Relaxed structures from a DFT study of the reaction O-H* + SiH3(NiPr2) → O-SiH3* + HNiPr2 (first ligand exchange) on hydroxylated β-Ga2O3(010), with 5.8 terminal OH and 5.8 bridging OH per nm²

They can include metastable forms, forms that only their symmetry keeps from distorting, and reference structures, such as a clean host or a free molecule. Many lattices were held, and may come from another functional. Learned potentials proposed many of the starting structures, and made any amorphous part.

A slab (6 C, 48 Ga, 49 H, 1 N, 88 O and 1 Si atoms), relaxed in r2SCAN+rVV10 with the first 64 atoms held:
193
Lattice="11.595 0 0 -2.9132 11.8541 0 0 0 30" pbc="T T F"
H 0.086 2.013 6
H 5.876 2.017 6.003
H 3.481 5.823 6.08
H 9.279 5.826 6.08
H 0.776 6.104 6.14
H 6.575 6.106 6.142
H 3.143 9.469 6.338
H 8.938 9.467 6.337
O 2.661 6.245 6.365
O 8.458 6.245 6.366
O -0.102 5.953 6.536
O 5.697 5.956 6.537
O 2.764 10.25 6.752
O 8.56 10.249 6.75
O -0.211 1.915 6.909
O 5.583 1.913 6.912
H -0.789 7.461 7.335
H 5.008 7.463 7.335
H 4.661 0.448 7.402
H 10.461 0.448 7.402
H -1.98 11.414 7.382
H 3.818 11.414 7.382
H 4.384 3.201 7.571
H 10.173 3.206 7.567
Ga 0.117 4.928 8.009
Ga 5.914 4.929 8.009
Ga 2.827 6.977 7.999
Ga 8.624 6.977 8
O 1.466 0.061 8.066
O 7.263 0.061 8.067
O -1.32 7.886 8.054
O 4.477 7.888 8.054
O 1.3 11.826 8.139
O 7.098 11.827 8.137
O 1.547 3.789 8.156
O 7.344 3.789 8.156
O 4.306 3.982 8.152
O 10.102 3.982 8.155
O 1.374 8.075 8.207
O 7.172 8.075 8.207
Ga 1.709 9.922 8.244
Ga 7.506 9.922 8.243
Ga 1.116 1.959 8.26
Ga 6.912 1.959 8.261
Ga 2.921 4.041 9.534
Ga 8.717 4.042 9.535
Ga 4.236 1.048 9.645
Ga 10.034 1.049 9.644
O 2.686 2.036 9.598
O 8.483 2.036 9.598
O 0.06 5.902 9.586
O 5.857 5.903 9.587
O 2.857 5.961 9.554
O 8.654 5.961 9.555
Ga -0.029 7.827 9.558
Ga 5.768 7.827 9.558
O 0.17 9.835 9.603
O 5.967 9.835 9.604
Ga -1.381 10.825 9.586
Ga 4.416 10.825 9.586
O 2.834 9.941 9.747
O 8.632 9.941 9.747
O 0.026 1.931 9.768
O 5.823 1.93 9.769
O -1.294 7.891 11.049
O 4.498 7.894 11.045
O 1.544 3.848 11.134
O 7.341 3.845 11.146
O 4.151 3.966 11.055
O 9.948 3.967 11.055
Ga -0.035 4.836 11.074
Ga 5.759 4.836 11.073
Ga 2.895 6.996 11.092
Ga 8.696 7.003 11.082
O 1.327 8.016 11.148
O 4.276 0.047 11.194
O 10.072 0.042 11.194
Ga 1.327 1.872 11.228
Ga 7.126 1.869 11.227
O 7.124 8.016 11.152
Ga 1.554 9.992 11.217
Ga 7.356 9.987 11.222
O -1.403 11.814 11.165
O 4.401 11.814 11.165
Ga 2.983 4.043 12.581
Ga 8.787 4.034 12.577
O 0.039 5.906 12.577
O 5.849 5.91 12.573
O 2.823 5.96 12.614
O 8.614 5.954 12.605
Ga -0.118 7.822 12.579
Ga 5.649 7.824 12.578
Ga 4.353 1.065 12.741
Ga 10.156 1.054 12.742
O 2.772 2.054 12.668
O 8.574 2.05 12.681
O 0.095 9.808 12.669
O 5.894 9.801 12.681
Ga -1.473 10.828 12.734
Ga 4.322 10.817 12.726
O 0.171 1.922 12.76
O 5.979 1.914 12.764
O 2.708 9.946 12.758
O 8.512 9.94 12.768
O 4.309 3.975 14.01
O 10.096 3.997 14.024
O -1.414 7.858 14.039
O 1.633 3.908 14.146
Ga 0.089 4.897 14.1
Ga 5.882 4.886 14.087
O 4.367 7.855 14.052
O 7.446 3.907 14.188
Ga 2.794 6.889 14.226
Ga 8.606 6.949 14.153
O 1.245 7.938 14.183
O 7.049 7.945 14.181
Ga 1.44 9.956 14.241
O 4.256 0.042 14.273
O 10.07 0.024 14.278
Ga 1.427 1.928 14.278
Ga 7.213 1.892 14.283
Ga 7.251 9.95 14.256
O -1.437 11.846 14.297
O 4.383 11.814 14.299
Ga 9.009 4.002 15.538
Ga -0.281 7.84 15.545
Ga 5.52 7.815 15.523
Ga 3.235 4.085 15.557
O 0.107 5.941 15.641
O 5.938 5.942 15.625
O 0.046 9.696 15.622
O 5.861 1.941 15.702
O 0.049 1.977 15.691
O 2.79 2.23 15.673
O 8.58 2.166 15.674
O 8.666 5.895 15.708
O 5.86 9.659 15.665
Ga 10.029 1.044 15.826
Ga 4.207 1.071 15.823
O 2.911 5.902 15.757
O 2.71 9.914 15.759
O 8.538 9.894 15.788
Ga -1.398 10.807 15.836
Ga 4.39 10.753 15.818
H 5.757 2.754 16.247
H -0.037 2.772 16.254
H 5.457 5.393 16.308
H -0.35 5.448 16.366
H 9.217 6.412 16.379
H 2.176 10.39 16.445
H 7.998 10.325 16.494
H 3.71 6.889 16.686
O 4.672 4.008 16.848
O 10.337 4.042 16.906
O -1.368 7.532 17.042
O 4.362 7.59 17.057
O 4.392 0.009 17.291
O 10.188 0.026 17.32
H -1.849 8.319 17.321
O 4.487 11.416 17.518
O -1.247 11.518 17.494
H 6.646 0.146 17.682
H 0.883 0.177 17.73
H 1.823 8.637 17.734
H 0.58 11.717 17.651
H 6.374 11.746 17.669
H 10.022 4.004 17.813
H 4.412 4.198 17.756
H 6.299 7.101 18.331
H 2.124 7.042 18.437
H 4.067 9.429 18.396
H 6.45 9.82 18.581
H 4.014 5.937 18.687
C 1.81 8.061 18.664
Si 4.878 7.155 18.788
H 0.777 8.02 19.016
H 2.133 10.766 19.201
N 4.109 8.868 19.257
C 2.67 8.737 19.727
C 6.409 9.709 19.667
H 6.925 8.787 19.945
C 2.079 10.099 20.066
H 6.954 10.55 20.1
H 4.582 10.73 20.051
C 4.976 9.718 20.177
H 5.171 6.953 20.265
H 1.022 9.971 20.311
H 2.715 8.101 20.618
H 2.56 10.584 20.915
C 4.909 9.33 21.645
H 5.324 8.338 21.817
H 3.897 9.359 22.051
H 5.506 10.054 22.205

A slab (6 C, 48 Ga, 49 H, 1 N, 88 O and 1 Si atoms), relaxed in r2SCAN+rVV10 with the first 64 atoms held:
193
Lattice="11.595 0 0 -2.9132 11.8541 0 0 0 30" pbc="T T F"
H 0.086 2.013 6
H 5.876 2.017 6.003
H 3.481 5.823 6.08
H 9.279 5.826 6.08
H 0.776 6.104 6.14
H 6.575 6.106 6.142
H 3.143 9.469 6.338
H 8.938 9.467 6.337
O 2.661 6.245 6.365
O 8.458 6.245 6.366
O -0.102 5.953 6.536
O 5.697 5.956 6.537
O 2.764 10.25 6.752
O 8.56 10.249 6.75
O -0.211 1.915 6.909
O 5.583 1.913 6.912
H -0.789 7.461 7.335
H 5.008 7.463 7.335
H 4.661 0.448 7.402
H 10.461 0.448 7.402
H -1.98 11.414 7.382
H 3.818 11.414 7.382
H 4.384 3.201 7.571
H 10.173 3.206 7.567
Ga 0.117 4.928 8.009
Ga 5.914 4.929 8.009
Ga 2.827 6.977 7.999
Ga 8.624 6.977 8
O 1.466 0.061 8.066
O 7.263 0.061 8.067
O -1.32 7.886 8.054
O 4.477 7.888 8.054
O 1.3 11.826 8.139
O 7.098 11.827 8.137
O 1.547 3.789 8.156
O 7.344 3.789 8.156
O 4.306 3.982 8.152
O 10.102 3.982 8.155
O 1.374 8.075 8.207
O 7.172 8.075 8.207
Ga 1.709 9.922 8.244
Ga 7.506 9.922 8.243
Ga 1.116 1.959 8.26
Ga 6.912 1.959 8.261
Ga 2.921 4.041 9.534
Ga 8.717 4.042 9.535
Ga 4.236 1.048 9.645
Ga 10.034 1.049 9.644
O 2.686 2.036 9.598
O 8.483 2.036 9.598
O 0.06 5.902 9.586
O 5.857 5.903 9.587
O 2.857 5.961 9.554
O 8.654 5.961 9.555
Ga -0.029 7.827 9.558
Ga 5.768 7.827 9.558
O 0.17 9.835 9.603
O 5.967 9.835 9.604
Ga -1.381 10.825 9.586
Ga 4.416 10.825 9.586
O 2.834 9.941 9.747
O 8.632 9.941 9.747
O 0.026 1.931 9.768
O 5.823 1.93 9.769
O -1.294 7.892 11.048
O 4.498 7.895 11.044
O 1.545 3.848 11.131
O 7.341 3.846 11.143
O 4.151 3.966 11.054
O 9.948 3.967 11.053
Ga -0.035 4.836 11.074
Ga 5.759 4.836 11.073
Ga 2.894 6.997 11.09
Ga 8.696 7.004 11.081
O 1.326 8.016 11.145
O 7.124 8.017 11.149
O 4.277 0.048 11.194
O 10.072 0.042 11.193
Ga 1.329 1.872 11.227
Ga 7.127 1.87 11.228
Ga 1.553 9.992 11.217
Ga 7.356 9.987 11.221
O -1.402 11.814 11.164
O 4.401 11.814 11.163
Ga 2.984 4.043 12.58
Ga 8.787 4.035 12.576
O 0.04 5.907 12.575
O 5.849 5.911 12.572
O 2.824 5.96 12.611
O 8.614 5.955 12.604
Ga -0.119 7.823 12.579
Ga 5.649 7.824 12.576
Ga 4.354 1.063 12.743
Ga 10.157 1.054 12.742
O 2.774 2.054 12.665
O 8.575 2.051 12.679
O 0.097 9.808 12.666
O 5.894 9.8 12.68
Ga -1.472 10.827 12.733
Ga 4.321 10.817 12.723
O 0.173 1.921 12.758
O 5.98 1.913 12.764
O 2.709 9.945 12.757
O 8.512 9.94 12.765
O 4.311 3.976 14.009
O 10.096 3.998 14.021
O -1.413 7.86 14.039
O 1.637 3.907 14.142
Ga 0.09 4.894 14.096
Ga 5.883 4.887 14.085
O 4.367 7.854 14.051
O 7.446 3.908 14.187
Ga 2.793 6.889 14.222
Ga 8.607 6.952 14.152
O 1.246 7.939 14.181
O 7.048 7.944 14.178
Ga 1.443 9.956 14.241
O 4.26 0.042 14.276
O 10.069 0.023 14.277
Ga 1.432 1.927 14.275
Ga 7.214 1.893 14.284
Ga 7.253 9.948 14.254
O -1.434 11.845 14.294
O 4.384 11.815 14.295
Ga 9.011 4.003 15.537
Ga -0.279 7.84 15.545
Ga 5.515 7.813 15.523
Ga 3.239 4.084 15.557
O 0.105 5.941 15.634
O 5.94 5.943 15.624
O 0.048 9.697 15.619
O 5.862 1.941 15.705
O 0.05 1.981 15.682
O 2.795 2.229 15.67
O 8.583 2.167 15.672
O 8.666 5.898 15.708
O 5.861 9.655 15.668
Ga 10.032 1.046 15.824
Ga 4.21 1.066 15.83
O 2.911 5.902 15.752
O 2.716 9.913 15.758
O 8.539 9.894 15.784
Ga -1.396 10.807 15.834
Ga 4.393 10.754 15.814
H -0.027 2.768 16.256
H 5.76 2.753 16.251
H 5.464 5.395 16.312
H -0.347 5.445 16.36
H 9.215 6.41 16.38
H 2.183 10.388 16.447
H 8.003 10.331 16.489
H 3.704 6.875 16.67
O 4.671 4.012 16.854
O 10.34 4.044 16.902
O -1.354 7.53 17.049
O 4.353 7.576 17.059
O 4.401 0.002 17.296
O 10.207 0.03 17.318
H -1.813 8.32 17.354
O 4.511 11.426 17.508
O -1.248 11.517 17.492
H 0.871 0.156 17.736
H 6.676 0.163 17.677
H 0.594 11.708 17.663
H 6.395 11.741 17.669
H 10.028 4.029 17.811
H 4.4 4.196 17.76
H 1.781 8.862 17.902
H 6.206 6.863 18.389
H 4.138 9.427 18.38
H 6.533 9.654 18.368
H 2.067 7.234 18.537
H 3.831 5.949 18.663
Si 4.791 7.089 18.797
C 1.821 8.261 18.815
H 0.819 8.255 19.249
N 4.201 8.883 19.25
H 2.321 10.919 19.32
C 6.578 9.558 19.457
H 7.046 8.604 19.707
C 2.795 8.866 19.819
H 7.219 10.362 19.826
H 4.867 10.715 19.971
C 5.197 9.679 20.083
C 2.326 10.265 20.197
H 5.001 6.875 20.287
H 1.297 10.2 20.559
H 2.852 8.225 20.706
H 2.923 10.729 20.982
C 5.224 9.315 21.558
H 5.605 8.307 21.716
H 4.249 9.394 22.039
H 5.895 10.018 22.059

A slab (6 C, 48 Ga, 49 H, 1 N, 88 O and 1 Si atoms), relaxed in r2SCAN+rVV10 with the first 64 atoms held:
193
Lattice="11.595 0 0 -2.9132 11.8541 0 0 0 30" pbc="T T F"
H 0.086 2.013 6
H 5.876 2.017 6.003
H 3.481 5.823 6.08
H 9.279 5.826 6.08
H 0.776 6.104 6.14
H 6.575 6.106 6.142
H 3.143 9.469 6.338
H 8.938 9.467 6.337
O 2.661 6.245 6.365
O 8.458 6.245 6.366
O -0.102 5.953 6.536
O 5.697 5.956 6.537
O 2.764 10.25 6.752
O 8.56 10.249 6.75
O -0.211 1.915 6.909
O 5.583 1.913 6.912
H -0.789 7.461 7.335
H 5.008 7.463 7.335
H 4.661 0.448 7.402
H 10.461 0.448 7.402
H -1.98 11.414 7.382
H 3.818 11.414 7.382
H 4.384 3.201 7.571
H 10.173 3.206 7.567
Ga 0.117 4.928 8.009
Ga 5.914 4.929 8.009
Ga 2.827 6.977 7.999
Ga 8.624 6.977 8
O 1.466 0.061 8.066
O 7.263 0.061 8.067
O -1.32 7.886 8.054
O 4.477 7.888 8.054
O 1.3 11.826 8.139
O 7.098 11.827 8.137
O 1.547 3.789 8.156
O 7.344 3.789 8.156
O 4.306 3.982 8.152
O 10.102 3.982 8.155
O 1.374 8.075 8.207
O 7.172 8.075 8.207
Ga 1.709 9.922 8.244
Ga 7.506 9.922 8.243
Ga 1.116 1.959 8.26
Ga 6.912 1.959 8.261
Ga 2.921 4.041 9.534
Ga 8.717 4.042 9.535
Ga 4.236 1.048 9.645
Ga 10.034 1.049 9.644
O 2.686 2.036 9.598
O 8.483 2.036 9.598
O 0.06 5.902 9.586
O 5.857 5.903 9.587
O 2.857 5.961 9.554
O 8.654 5.961 9.555
Ga -0.029 7.827 9.558
Ga 5.768 7.827 9.558
O 0.17 9.835 9.603
O 5.967 9.835 9.604
Ga -1.381 10.825 9.586
Ga 4.416 10.825 9.586
O 2.834 9.941 9.747
O 8.632 9.941 9.747
O 0.026 1.931 9.768
O 5.823 1.93 9.769
O -1.295 7.891 11.048
O 4.498 7.894 11.045
O 1.546 3.847 11.131
O 7.341 3.846 11.144
O 4.152 3.966 11.053
O 9.948 3.968 11.053
Ga -0.034 4.835 11.074
Ga 5.759 4.837 11.074
Ga 2.894 6.998 11.089
Ga 8.696 7.003 11.083
O 1.325 8.016 11.144
O 7.123 8.015 11.15
O 4.278 0.048 11.195
O 10.072 0.041 11.193
Ga 1.328 1.872 11.228
Ga 7.126 1.871 11.229
Ga 1.552 9.992 11.218
Ga 7.356 9.986 11.222
O -1.403 11.813 11.164
O 4.402 11.815 11.162
Ga 2.986 4.042 12.58
Ga 8.788 4.035 12.577
O 0.04 5.906 12.575
O 5.85 5.91 12.575
O 2.824 5.959 12.608
O 8.615 5.955 12.606
Ga -0.121 7.822 12.58
Ga 5.649 7.822 12.579
Ga 4.355 1.061 12.747
Ga 10.156 1.052 12.744
O 2.776 2.053 12.665
O 8.575 2.051 12.678
O 0.097 9.807 12.666
O 5.894 9.797 12.68
Ga -1.473 10.826 12.733
Ga 4.322 10.816 12.72
O 0.173 1.919 12.758
O 5.98 1.914 12.764
O 2.71 9.944 12.756
O 8.512 9.937 12.766
O 4.313 3.976 14.009
O 10.096 3.997 14.021
O -1.414 7.86 14.041
O 1.639 3.905 14.143
Ga 0.092 4.892 14.096
Ga 5.884 4.889 14.09
O 4.367 7.849 14.056
O 7.447 3.908 14.189
Ga 2.79 6.888 14.218
Ga 8.607 6.95 14.155
O 1.245 7.939 14.178
O 7.047 7.94 14.184
Ga 1.444 9.954 14.243
O 4.263 0.039 14.281
O 10.067 0.019 14.277
Ga 1.435 1.926 14.276
Ga 7.213 1.894 14.284
Ga 7.253 9.942 14.256
O -1.433 11.844 14.292
O 4.383 11.815 14.289
Ga 9.014 4.002 15.54
Ga -0.277 7.84 15.547
Ga 5.507 7.806 15.532
Ga 3.243 4.079 15.558
O 0.107 5.941 15.632
O 5.942 5.941 15.636
O 0.051 9.695 15.622
O 5.862 1.937 15.707
O 0.052 1.98 15.68
O 2.8 2.224 15.669
O 8.584 2.166 15.671
O 2.915 5.9 15.746
O 8.669 5.897 15.712
O 5.854 9.647 15.665
Ga 10.034 1.045 15.823
Ga 4.211 1.057 15.841
O 2.721 9.901 15.759
O 8.54 9.899 15.786
Ga -1.392 10.807 15.834
Ga 4.39 10.754 15.804
H 5.762 2.748 16.255
H -0.024 2.766 16.256
H 5.466 5.388 16.32
H -0.339 5.444 16.361
H 9.221 6.41 16.383
H 2.189 10.365 16.455
H 8.01 10.35 16.488
H 3.698 6.85 16.66
O 4.673 4.01 16.856
O 10.346 4.041 16.9
O -1.351 7.527 17.052
O 4.342 7.547 17.082
O 10.217 0.029 17.315
O 1.506 11.849 17.307
H -1.801 8.317 17.371
O 4.543 11.439 17.489
O -1.24 11.526 17.488
H 0.888 0.182 17.725
H 6.723 0.19 17.667
H 0.615 11.702 17.683
H 6.402 11.728 17.657
H 10.042 4.033 17.812
H 4.393 4.221 17.754
H 6.656 9.395 18.002
H 1.868 9.163 18.22
H 4.298 9.446 18.369
H 3.596 5.933 18.559
H 6.014 6.576 18.598
Si 4.611 7.01 18.823
H 2.054 7.539 18.908
C 6.86 9.287 19.071
C 1.955 8.601 19.154
N 4.405 8.921 19.245
H 7.251 8.285 19.259
H 7.635 10.015 19.325
H 2.75 11.196 19.476
H 1.019 8.722 19.702
H 5.409 10.64 19.843
C 5.614 9.566 19.9
C 3.11 9.125 19.998
H 4.549 6.811 20.329
C 2.864 10.58 20.371
H 3.204 8.512 20.899
H 1.925 10.635 20.928
H 3.646 11.003 21.003
H 6.04 8.102 21.445
C 5.814 9.165 21.351
H 6.664 9.731 21.741
H 4.951 9.391 21.98

A slab (6 C, 48 Ga, 49 H, 1 N, 88 O and 1 Si atoms), relaxed in r2SCAN+rVV10 with the first 64 atoms held:
193
Lattice="11.595 0 0 -2.9132 11.8541 0 0 0 30" pbc="T T F"
H 0.086 2.013 6
H 5.876 2.017 6.003
H 3.481 5.823 6.08
H 9.279 5.826 6.08
H 0.776 6.104 6.14
H 6.575 6.106 6.142
H 3.143 9.469 6.338
H 8.938 9.467 6.337
O 2.661 6.245 6.365
O 8.458 6.245 6.366
O -0.102 5.953 6.536
O 5.697 5.956 6.537
O 2.764 10.25 6.752
O 8.56 10.249 6.75
O -0.211 1.915 6.909
O 5.583 1.913 6.912
H -0.789 7.461 7.335
H 5.008 7.463 7.335
H 4.661 0.448 7.402
H 10.461 0.448 7.402
H -1.98 11.414 7.382
H 3.818 11.414 7.382
H 4.384 3.201 7.571
H 10.173 3.206 7.567
Ga 0.117 4.928 8.009
Ga 5.914 4.929 8.009
Ga 2.827 6.977 7.999
Ga 8.624 6.977 8
O 1.466 0.061 8.066
O 7.263 0.061 8.067
O -1.32 7.886 8.054
O 4.477 7.888 8.054
O 1.3 11.826 8.139
O 7.098 11.827 8.137
O 1.547 3.789 8.156
O 7.344 3.789 8.156
O 4.306 3.982 8.152
O 10.102 3.982 8.155
O 1.374 8.075 8.207
O 7.172 8.075 8.207
Ga 1.709 9.922 8.244
Ga 7.506 9.922 8.243
Ga 1.116 1.959 8.26
Ga 6.912 1.959 8.261
Ga 2.921 4.041 9.534
Ga 8.717 4.042 9.535
Ga 4.236 1.048 9.645
Ga 10.034 1.049 9.644
O 2.686 2.036 9.598
O 8.483 2.036 9.598
O 0.06 5.902 9.586
O 5.857 5.903 9.587
O 2.857 5.961 9.554
O 8.654 5.961 9.555
Ga -0.029 7.827 9.558
Ga 5.768 7.827 9.558
O 0.17 9.835 9.603
O 5.967 9.835 9.604
Ga -1.381 10.825 9.586
Ga 4.416 10.825 9.586
O 2.834 9.941 9.747
O 8.632 9.941 9.747
O 0.026 1.931 9.768
O 5.823 1.93 9.769
O 4.152 3.972 11.05
O -1.295 7.887 11.046
O 7.342 3.848 11.142
O 1.546 3.85 11.137
O 9.948 3.969 11.054
Ga -0.036 4.837 11.075
Ga 5.762 4.84 11.077
Ga 2.9 7.006 11.08
Ga 8.693 7.002 11.082
O 4.507 7.891 11.059
O 1.326 8.012 11.143
O 7.123 8.014 11.148
O 4.279 0.047 11.195
O 10.072 0.044 11.194
Ga 1.328 1.87 11.224
Ga 7.125 1.871 11.23
Ga 1.551 9.989 11.219
Ga 7.351 9.986 11.22
O -1.401 11.813 11.164
O 4.397 11.815 11.163
Ga 2.985 4.044 12.57
Ga 8.786 4.038 12.579
O 0.053 5.903 12.58
O 5.846 5.91 12.58
O 2.826 5.967 12.608
O 8.613 5.957 12.606
Ga -0.13 7.819 12.577
Ga 5.668 7.824 12.602
Ga 4.355 1.065 12.744
Ga 10.152 1.056 12.745
O 2.773 2.058 12.663
O 8.573 2.056 12.677
O 0.097 9.8 12.662
O 5.892 9.799 12.673
Ga -1.476 10.813 12.726
Ga 4.32 10.814 12.721
O 0.17 1.93 12.752
O 5.974 1.926 12.761
O 2.714 9.922 12.756
O 8.508 9.931 12.758
O 4.308 3.994 13.994
O 10.098 4.004 14.021
O -1.417 7.85 14.037
Ga 0.092 4.895 14.106
Ga 5.888 4.898 14.1
O 4.386 7.852 14.093
O 1.655 3.916 14.177
O 7.444 3.909 14.192
Ga 2.799 6.96 14.16
Ga 8.593 6.953 14.159
O 1.239 7.94 14.179
O 7.036 7.94 14.192
Ga 1.447 9.959 14.247
O 4.268 0.03 14.266
O 10.066 0.026 14.275
Ga 1.419 1.9 14.263
Ga 7.213 1.892 14.284
Ga 7.247 9.945 14.253
O -1.432 11.829 14.28
O 4.368 11.819 14.281
Ga 3.243 3.975 15.528
Ga 9.018 4.001 15.544
O 2.786 2.155 15.644
O 5.911 5.95 15.642
O 0.118 5.95 15.641
Ga -0.3 7.846 15.553
Ga 5.481 7.835 15.625
O 0.053 9.692 15.615
O 5.857 9.681 15.641
O 5.845 1.938 15.693
O 0.038 1.987 15.656
O 8.587 2.168 15.669
O 2.864 5.872 15.697
O 8.656 5.891 15.71
Ga 4.217 1.015 15.845
Ga 10.029 1.035 15.835
O 2.737 9.888 15.753
O 8.553 9.897 15.755
Ga -1.388 10.81 15.834
Ga 4.389 10.772 15.818
H -0.02 2.762 16.247
H 5.754 2.736 16.258
H 5.456 5.377 16.318
H -0.339 5.451 16.364
H 3.35 6.358 16.41
H 9.203 6.411 16.383
H 2.205 10.271 16.493
H 8.031 10.338 16.469
O 4.612 3.982 16.83
O 10.357 4.05 16.895
O -1.385 7.514 17.037
O 4.433 7.657 17.164
O 10.275 0.018 17.319
O 1.502 11.83 17.309
H -1.84 8.292 17.377
O 4.622 11.585 17.425
O -1.252 11.526 17.485
H 6.804 0.329 17.624
H 0.837 0.105 17.746
H 4.344 4.417 17.666
H 7.055 9.188 17.73
H 0.622 11.696 17.708
H 6.469 11.729 17.687
H 10.063 4.049 17.811
H 3.844 5.67 18.381
H 4.973 9.742 18.545
Si 4.45 7.059 18.705
H 7.462 7.727 18.651
C 7.412 8.818 18.693
H 8.421 9.209 18.854
H 2.781 10.753 18.986
H 2.432 9.027 19.117
H 5.742 6.582 19.25
N 5.077 9.172 19.388
H 3.419 7.332 19.731
C 2.745 9.91 19.676
C 6.498 9.304 19.811
H 6.713 10.372 19.958
H 4.702 11.792 20.206
C 4.091 9.72 20.365
H 1.974 10.123 20.421
H 6.577 7.505 21.019
C 4.511 11.051 20.988
C 6.783 8.573 21.115
H 3.988 8.964 21.154
H 7.84 8.692 21.368
H 5.399 10.978 21.618
H 3.695 11.427 21.611
H 6.197 8.96 21.95

A slab (6 C, 48 Ga, 49 H, 1 N, 88 O and 1 Si atoms), relaxed in r2SCAN+rVV10 with the first 64 atoms held:
193
Lattice="11.595 0 0 -2.9132 11.8541 0 0 0 30" pbc="T T F"
H 0.086 2.013 6
H 5.876 2.017 6.003
H 3.481 5.823 6.08
H 9.279 5.826 6.08
H 0.776 6.104 6.14
H 6.575 6.106 6.142
H 3.143 9.469 6.338
H 8.938 9.467 6.337
O 2.661 6.245 6.365
O 8.458 6.245 6.366
O -0.102 5.953 6.536
O 5.697 5.956 6.537
O 2.764 10.25 6.752
O 8.56 10.249 6.75
O -0.211 1.915 6.909
O 5.583 1.913 6.912
H -0.789 7.461 7.335
H 5.008 7.463 7.335
H 4.661 0.448 7.402
H 10.461 0.448 7.402
H -1.98 11.414 7.382
H 3.818 11.414 7.382
H 4.384 3.201 7.571
H 10.173 3.206 7.567
Ga 0.117 4.928 8.009
Ga 5.914 4.929 8.009
Ga 2.827 6.977 7.999
Ga 8.624 6.977 8
O 1.466 0.061 8.066
O 7.263 0.061 8.067
O -1.32 7.886 8.054
O 4.477 7.888 8.054
O 1.3 11.826 8.139
O 7.098 11.827 8.137
O 1.547 3.789 8.156
O 7.344 3.789 8.156
O 4.306 3.982 8.152
O 10.102 3.982 8.155
O 1.374 8.075 8.207
O 7.172 8.075 8.207
Ga 1.709 9.922 8.244
Ga 7.506 9.922 8.243
Ga 1.116 1.959 8.26
Ga 6.912 1.959 8.261
Ga 2.921 4.041 9.534
Ga 8.717 4.042 9.535
Ga 4.236 1.048 9.645
Ga 10.034 1.049 9.644
O 2.686 2.036 9.598
O 8.483 2.036 9.598
O 0.06 5.902 9.586
O 5.857 5.903 9.587
O 2.857 5.961 9.554
O 8.654 5.961 9.555
Ga -0.029 7.827 9.558
Ga 5.768 7.827 9.558
O 0.17 9.835 9.603
O 5.967 9.835 9.604
Ga -1.381 10.825 9.586
Ga 4.416 10.825 9.586
O 2.834 9.941 9.747
O 8.632 9.941 9.747
O 0.026 1.931 9.768
O 5.823 1.93 9.769
O -1.294 7.888 11.047
O 4.504 7.891 11.049
O 1.546 3.848 11.138
O 7.343 3.849 11.14
O 4.152 3.968 11.053
O 9.948 3.972 11.056
Ga -0.035 4.838 11.077
Ga 5.762 4.838 11.077
Ga 2.898 7.006 11.076
Ga 8.695 7.002 11.082
O 1.326 8.014 11.146
O 7.124 8.014 11.147
O 4.277 0.048 11.196
O 10.073 0.045 11.193
Ga 1.327 1.869 11.225
Ga 7.125 1.87 11.229
Ga 1.553 9.991 11.221
Ga 7.351 9.989 11.221
O -1.402 11.813 11.164
O 4.397 11.814 11.165
Ga 2.986 4.039 12.572
Ga 8.783 4.041 12.579
O 0.053 5.905 12.582
O 5.844 5.907 12.582
O 2.821 5.96 12.598
O 8.614 5.961 12.608
Ga -0.13 7.822 12.58
Ga 5.669 7.824 12.583
Ga 4.355 1.064 12.746
Ga 10.15 1.059 12.743
O 2.772 2.056 12.672
O 8.571 2.059 12.675
O 0.097 9.802 12.664
O 5.894 9.801 12.671
Ga -1.476 10.813 12.727
Ga 4.321 10.817 12.729
O 0.17 1.928 12.753
O 5.972 1.929 12.758
O 2.711 9.93 12.76
O 8.508 9.931 12.761
O 4.303 3.993 14.011
O 10.095 4.007 14.021
O -1.412 7.852 14.043
Ga 0.088 4.896 14.108
Ga 5.884 4.897 14.105
Ga 2.796 6.959 14.144
O 4.382 7.853 14.053
O 1.646 3.907 14.179
O 7.443 3.915 14.188
Ga 8.598 6.958 14.16
O 1.241 7.944 14.182
O 7.037 7.944 14.185
O 4.266 0.032 14.273
O 10.064 0.029 14.271
Ga 1.411 1.894 14.271
Ga 7.21 1.897 14.283
Ga 1.448 9.959 14.253
Ga 7.247 9.954 14.257
O -1.439 11.825 14.286
O 4.366 11.825 14.287
Ga 3.217 3.98 15.527
Ga 9.017 4.007 15.545
O 0.115 5.948 15.644
O 5.907 5.956 15.642
Ga -0.294 7.847 15.564
Ga 5.492 7.848 15.569
O 0.052 9.696 15.618
O 5.847 9.687 15.644
O 0.024 1.988 15.655
O 5.815 1.981 15.664
O 2.778 2.157 15.665
O 8.579 2.177 15.663
O 2.856 5.869 15.674
O 8.653 5.896 15.71
Ga 4.213 1.017 15.848
Ga 10.011 1.037 15.832
O 2.743 9.895 15.768
O 8.543 9.878 15.77
Ga -1.402 10.8 15.841
Ga 4.394 10.801 15.846
H -0.039 2.766 16.243
H 5.748 2.766 16.242
H 3.42 6.354 16.34
H -0.342 5.454 16.371
H 5.448 5.465 16.368
H 9.196 6.418 16.387
H 2.206 10.303 16.493
H 8.009 10.309 16.485
O 10.348 4.05 16.901
O 4.539 4.061 16.895
O -1.388 7.515 17.038
O 4.387 7.531 17.041
O 1.547 11.842 17.318
O 7.371 11.842 17.282
H -1.818 8.298 17.4
O 4.591 11.691 17.406
O -1.232 11.551 17.471
H 0.849 0.104 17.75
H 6.652 0.193 17.696
H 0.677 11.681 17.728
H 6.517 11.733 17.733
H 4.239 3.974 17.805
H 10.048 4.009 17.815
H 2.098 7.76 18.095
Si 3.54 8.07 18.327
H 6.749 9.297 18.267
H 3.676 9.525 18.549
H 8.219 8.702 19.07
H 8.692 1.562 19.188
C 7.207 9.083 19.24
H 5.396 10.809 19.366
H 3.976 7.347 19.549
H 7.889 11.072 19.608
H 6.62 8.298 19.728
H 10.255 1.304 19.981
H 6.577 0.468 20.114
C 7.244 10.331 20.113
C 9.185 1.439 20.16
N 5.87 10.805 20.268
H 9.053 2.364 20.732
C 8.574 0.248 20.909
C 7.076 0.446 21.089
H 8.862 9.593 21.338
C 7.864 10.02 21.468
H 6.858 1.389 21.598
H 3.734 11.479 21.666
H 9.033 0.196 21.904
H 7.241 9.303 22.011
H 7.97 10.916 22.084
